triclinic Pb5CdSe3Te3 (space group P1), Bi substitutional on Te (Bi_Te) (next to 1 Cd and 5 Pb), on 1 of 6 sublattice sites / HSE06 / calculated maximum bandgap in the neighbourhood of the Fermi energy: 0.747 eV / calculated HOMO-LUMO gap: 0.000 eV
orthorhombic Ba2CaPd3O6 (space group Fmmm), Bi substitutional on Pd (Bi_Pd) (site 2 of 2), on 1 of 6 sublattice sites / LDA (remark: doubtful: the moment doesn't fit the electron count, so bands are partly filled on this k-mesh) / calculated maximum bandgap in the neighbourhood of the Fermi energy: 0.554 eV / calculated HOMO-LUMO gap: 0.000 eV
Ga2Se2Te (space group I41md), Ge substituting for Ga, 1 in 16 / HSE06 / calculated maximum bandgap in the neighbourhood of the Fermi energy: 0.927 eV / calculated HOMO-LUMO gap: 0.677 eV / total spin magnetic moment of the cell: 1 μB / max. atomic spin moment ms: 0.206 μB
Cs2Sr2AsSb (space group P4mm) / r2SCAN / calculated maximum bandgap in the neighbourhood of the Fermi energy: 1.573 eV / calculated HOMO-LUMO gap: 1.573 eV
Pb7SnS6Se2 (space group P-1) / r2SCAN / calculated maximum bandgap in the neighbourhood of the Fermi energy: 0.495 eV / calculated HOMO-LUMO gap: 0.495 eV
2H-WS2 (space group P63/mmc), Au substitutional on W (Au_W), on 1 of 8 sublattice sites / HSE06+D3(BJ) (remark: doubtful: a hybrid seldom loses a moment, so this one has probably kept a false state from its start) / calculated maximum bandgap in the neighbourhood of the Fermi energy: 0.318 eV / calculated HOMO-LUMO gap: 0.000 eV / total spin magnetic moment of the cell: 0.000 μB / max. atomic spin moment ms: 0.000 μB [lab value: undoped WS2 (2H, P63/mmc): band gap 1.35 eV (bulk)]
monoclinic Li3Tl2Br5 (space group C2/m), neutral vacancy on the Br sublattice (V_Br) (site 1 of 3), calculated in a cell of 30 atoms / HSE06 / calculated maximum bandgap in the neighbourhood of the Fermi energy: 2.749 eV / calculated HOMO-LUMO gap: 0.443 eV / total spin magnetic moment of the cell: 1 μB / max. atomic spin moment ms: 0.063 μB
monoclinic SiSe2 (space group P21/c) / sX-LDA / calculated maximum bandgap in the neighbourhood of the Fermi energy: 2.566 eV / calculated HOMO-LUMO gap: 2.566 eV [lab value: SiSe2 (phase not stated): band gap 2.4 eV]